Computed values

PBE run on Hf₄S₄TeSe₃, 2D form finished: energy of mixing from HfSSe and HfSTe as such sheets = 0.394 meV/atom